Computed values

Within DFT (r2SCAN), Nb5Se2S2 (C2/m, monoclinic) is found to have a states at the Fermi level per eV per atom of its element (Nb 4d) of 0.78, a states at the Fermi level per eV per atom of its element (Se 4p) of 0.13 and a states at the Fermi level per eV per atom of its element (S 3p) of 0.11.

Ba2Fe4AsP3 (Amm2) was studied in DFT (r2SCAN), where its states at the Fermi level per eV per atom of its element (Ba 5d) equals 0.11, its states at the Fermi level per eV per atom of its element (Fe 3d) equals 0.15, its states at the Fermi level per eV per atom of its element (As 4s) equals 0.006, its states at the Fermi level per eV per atom of its element (As 4p) equals 0.048 and its states at the Fermi level per eV per atom of its element (P 3p) equals 0.046.

Ga5Sn (Cmmm) was studied in DFT (r2SCAN), where its states at the Fermi level per eV per atom of its element (Ga 4s) equals 0.10, its states at the Fermi level per eV per atom of its element (Ga 4p) equals 0.23, its states at the Fermi level per eV per atom of its element (Sn 5s) equals 0.081 and its states at the Fermi level per eV per atom of its element (Sn 5p) equals 0.31.

Within DFT (r2SCAN), yttrium cobalt carbide (Y2CoC4) (Ibam, orthorhombic) is found to have a states at the Fermi level per eV per atom of its element (Y 4d) of 0.24, a states at the Fermi level per eV per atom of its element (Co 3d) of 0.58 and a states at the Fermi level per eV per atom of its element (C 2p) of 0.078.

Within DFT (r2SCAN), strontium uranium zirconium nitride (Sr3UZr2N6) (C2/m, monoclinic) is found to have a states at the Fermi level per eV per atom of its element (Sr 4d) of 0.31, a states at the Fermi level per eV per atom of its element (U 6d) of 0.12, a states at the Fermi level per eV per atom of its element (U 5f) of 0.58, a states at the Fermi level per eV per atom of its element (Zr 4d) of 0.41 and a states at the Fermi level per eV per atom of its element (N 2p) of 0.031.

Within DFT (r2SCAN), W2MnFe3 intermetallic (P63/mmc, hexagonal) is found to have a states at the Fermi level per eV per atom of its element (W 5d) of 0.66, a states at the Fermi level per eV per atom of its element (Mn 3d) of 0.54 and a states at the Fermi level per eV per atom of its element (Fe 3d) of 0.79.

BaLa2Te3 (Immm) was studied in r2SCAN+rVV10, where its states at the Fermi level per eV per atom of its element (Ba 5d) equals 0.47, its states at the Fermi level per eV per atom of its element (La 5d) equals 0.94, its states at the Fermi level per eV per atom of its element (La 4f) equals 0.21, its states at the Fermi level per eV per atom of its element (Te 5s) equals 0.003 and its states at the Fermi level per eV per atom of its element (Te 5p) equals 0.059.

Ca5PdAu4 (P4/mmm) was studied in DFT (r2SCAN), where its states at the Fermi level per eV per atom of its element (Ca 3d) equals 0.55, its states at the Fermi level per eV per atom of its element (Pd 4d) equals 0.087 and its states at the Fermi level per eV per atom of its element (Au 5d) equals 0.043.

Within DFT (r2SCAN), calcium nickel phosphide (CaNi6P4) (P-6m2, hexagonal) is found to have a states at the Fermi level per eV per atom of its element (Ca 3d) of 0.20, a states at the Fermi level per eV per atom of its element (Ni 3d) of 0.54 and a states at the Fermi level per eV per atom of its element (P 3p) of 0.34.

Sr6Al2Bi intermetallic (Immm, orthorhombic) was studied in DFT (r2SCAN), where its states at the Fermi level per eV per atom of its element (Sr 4d) equals 0.39, its states at the Fermi level per eV per atom of its element (Al 3p) equals 0.64, its states at the Fermi level per eV per atom of its element (Bi 6s) equals 0.015 and its states at the Fermi level per eV per atom of its element (Bi 6p) equals 0.14.

Ni8Pt2Sn intermetallic (C2/m, monoclinic) was studied in DFT (r2SCAN), where its states at the Fermi level per eV per atom of its element (Ni 3d) equals 1.26, its states at the Fermi level per eV per atom of its element (Pt 5d) equals 0.67, its states at the Fermi level per eV per atom of its element (Sn 5s) equals 0.071 and its states at the Fermi level per eV per atom of its element (Sn 5p) equals 0.23.

Sr2CaGa (I-4) was studied in DFT (r2SCAN), where its states at the Fermi level per eV per atom of its element (Sr 4d) equals 0.44, its states at the Fermi level per eV per atom of its element (Ca 3d) equals 0.30, its states at the Fermi level per eV per atom of its element (Ga 4s) equals 0.010 and its states at the Fermi level per eV per atom of its element (Ga 4p) equals 0.57.

Ni2Pt2Zn3 intermetallic (C2/m, monoclinic) was studied in DFT (r2SCAN), where its states at the Fermi level per eV per atom of its element (Ni 3d) equals 0.93, its states at the Fermi level per eV per atom of its element (Pt 5d) equals 0.39 and its states at the Fermi level per eV per atom of its element (Zn 3d) equals 0.012.

AgGe3Te4 (Pm, monoclinic) was studied in r2SCAN+rVV10, where its states at the Fermi level per eV per atom of its element (Ag 4d) equals 0.12, its states at the Fermi level per eV per atom of its element (Ge 4s) equals 0.16, its states at the Fermi level per eV per atom of its element (Ge 4p) equals 0.11, its states at the Fermi level per eV per atom of its element (Te 5s) equals 0.012 and its states at the Fermi level per eV per atom of its element (Te 5p) equals 0.42.

yttrium nickel copper germanide (Y2NiCu3Ge4) (P-4m2, tetragonal) was studied in DFT (r2SCAN), where its states at the Fermi level per eV per atom of its element (Y 4d) equals 0.52, its states at the Fermi level per eV per atom of its element (Ni 3d) equals 0.68, its states at the Fermi level per eV per atom of its element (Cu 3d) equals 0.12, its states at the Fermi level per eV per atom of its element (Ge 4s) equals 0.056 and its states at the Fermi level per eV per atom of its element (Ge 4p) equals 0.31.

Ca3Ag9Al2 intermetallic (Immm, orthorhombic) was studied in DFT (r2SCAN), where its states at the Fermi level per eV per atom of its element (Ca 3d) equals 0.37, its states at the Fermi level per eV per atom of its element (Ag 4d) equals 0.043 and its states at the Fermi level per eV per atom of its element (Al 3p) equals 0.75.